Task: estimate the r2SCAN+rVV10 result for monoclinic C8H14O12Sr2 [P2_1/c].
Answer: heat capacity per unit mass at constant volume and 298 K 0.872 J/(g K)

Task: estimate the r2SCAN result for Cs2CdV2O6Cl2 [Cm].
Answer: heat capacity per unit mass at constant volume and 298 K 0.407 J/(g K)

Q: What does r2SCAN+rVV10 give for triclinic C7H7KO6S [P-1]?
A: The heat capacity per unit mass at constant volume and 298 K is 0.959 J/(g K).

Q: What does r2SCAN+rVV10 give for rock-salt SrSe [Fm-3m]?
A: The heat capacity per unit mass at constant volume and 298 K is 0.291 J/(g K).

Q: What does r2SCAN+rVV10 give for matlockite-type BaBrF?
A: The heat capacity per unit mass at constant volume and 298 K is 0.302 J/(g K).

Q: What does r2SCAN give for monoclinic AlBCsHO9P2 [P2_1/c]?
A: The heat capacity per unit mass at constant volume and 298 K is 0.582 J/(g K).

Task: estimate the r2SCAN+rVV10 result for monoclinic Mg3SeTe2 [Cc].
Answer: heat capacity per unit mass at constant volume and 298 K 0.342 J/(g K)

Q: What does r2SCAN give for delafossite AgInO2?
A: The heat capacity per unit mass at constant volume and 298 K is 0.322 J/(g K).

Q: What does r2SCAN+rVV10 give for monoclinic Cd2HgSe3 [Cc]?
A: The heat capacity per unit mass at constant volume and 298 K is 0.218 J/(g K).

Q: What does r2SCAN give for Rb4CuSi2O7 [P-1]?
A: The heat capacity per unit mass at constant volume and 298 K is 0.468 J/(g K).

Task: estimate the r2SCAN result for orthorhombic Cu2GeS3 [Cmc2_1].
Answer: heat capacity per unit mass at constant volume and 298 K 0.457 J/(g K)

Q: What does r2SCAN give for rhombohedral F6PtZn [R-3]?
A: The heat capacity per unit mass at constant volume and 298 K is 0.436 J/(g K).